First-principles data

At the HSE06 level, interstitial Mn in 2H-WS2 (P63/mmc) shows a nearest-neighbour Mn–S distance, charge state +2 of 2.47 Å and a nearest-neighbour Mn–S distance, charge state +1 of 2.47 Å.